Simulation summary

formula  space group  case  method  remark  result
B2 TiRu  -  -  MACE-MPA-0 (machine-learned potential)  -  shear modulus (Hill average) 101.9 GPa; Young's modulus (Hill average) 266.7 GPa; elastic constant C11 418.4 GPa; elastic constant C12 138.4 GPa; elastic constant C44 82.26 GPa; Poisson's ratio (Hill average) 0.308
YSc2In2N5  Immm, #71  -  PBEsol  -  energy relative to the Imm2 order 13.44 meV/atom
TaZnAl2  I4/mmm, #139  -  PBEsol  without LO-TO splitting  highest zone-center phonon 352 cm-1
Co3Si  Cmcm, #63  -  r2SCAN  -  bulk modulus 229 GPa
V8Pt  I4/mmm, #139  -  SevenNet-l3i5 (machine-learned potential)  without LO-TO splitting  highest zone-center phonon 271 cm-1
ordered MgIn0.75Ga0.25  P4/mmm, #123  -  HSE06  -  computed band gap 0.00 eV
LaCuV2O7Cl  P4/mmm, #123  at the lattice parameters of LaCuTa2O7Cl  r2SCAN  -  density of states within about 0.4 eV of the Fermi level 0.304 states/eV per atom; spin polarisation near the Fermi level -36.54 %; largest spin moment on one atom 0.574 μB
VS3  P-1, #2  -  BEEF-vdW  -  magnetic moment 0.00 μB/atom